LDA predicts that Zr4O in Pm-3m has an average DOS within approximately ±0.2 eV of the Fermi level of 0.748 states/eV per atom.

r2SCAN+SOC gives EuCu₂Sn₂ in C2/m an average DOS within approximately ±0.2 eV of the Fermi level of 0.968 states/eV per atom, a maximum spin magnetic moment on a single atom of 6.444 μ_B and a maximum magnitude of the site-projected orbital moment of 0.375 μ_B.